First-principles data

wurtzite zinc(II) sulfide, +1.2% biaxial strain in the (0001) plane; GGA-PBE; strain energy per atom: 2.271 meV atom⁻¹; mean in-plane stress (negative in compression): 1.655 GPa
barium hafnium titanium oxide (Ba₃HfTi₂O₉) in Pmm2, +1.6% uniaxial strain along [010], other dimensions held; SevenNet-0 (machine-learned potential); strain energy per atom: 2.850 meV atom⁻¹; uniaxial stress σ (positive in tension): 3.977 GPa
lead silicide (PbSi₂) in C2/m, +1.6% biaxial strain in the (001) plane, other dimensions held; PET-OMat-S (machine-learned potential); strain energy per atom: 5.349 meV atom⁻¹; mean in-plane stress (negative in compression): 1.958 GPa
AlN in F-43m, +2.4% uniaxial strain along [111], other dimensions held; MEAM (force field); strain energy per atom: 6.675 meV atom⁻¹; uniaxial stress σ (positive in tension): 8.426 GPa
GaBAsP in R3m, +1.5% uniaxial strain along [1-100]; rev-vdW-DF2; strain energy per atom: 2.036 meV atom⁻¹; uniaxial stress σ (positive in tension): 2.546 GPa
V-W compound VW₃ in Cmmm, +1.6% biaxial strain in the (010) plane; r2SCAN meta-GGA (remark: doubtful); strain energy per atom: 10.31 meV atom⁻¹
hexagonal diamond Si in P63/mmc, +0.5% biaxial strain in the (10-10) plane; PET-OMAD-S (machine-learned potential); strain energy per atom: 0.571 meV atom⁻¹; mean in-plane stress (negative in compression): 0.901 GPa
ZrNbN2 in P4/mmm, +2.4% biaxial strain in the (001) plane; r2SCAN meta-GGA (remark: doubtful); strain energy per atom: 23.75 meV atom⁻¹
In2Ga5AlN8 in Cm, +3% biaxial strain in the (100) plane; GFN1-xTB (tight binding); strain energy per atom: 13.58 meV atom⁻¹; mean in-plane stress (negative in compression): 5.020 GPa
In₄SbAs₃ in P3m1, +1.6% biaxial strain in the (0001) plane, other dimensions held; GFN1-xTB (tight binding); strain energy per atom: 5.114 meV atom⁻¹; mean in-plane stress (negative in compression): 1.659 GPa
Mg₂SSe in P4̄m2, +3.6% biaxial strain in the (001) plane, other dimensions held; GGA-PBE; strain energy per atom: 20.04 meV atom⁻¹; mean in-plane stress (negative in compression): 3.358 GPa
Sb2S3 in Pnma, +1.5% uniaxial strain along [010]; r2SCAN+D3(BJ); strain energy per atom: 1.411 meV atom⁻¹; uniaxial stress σ (positive in tension): 1.206 GPa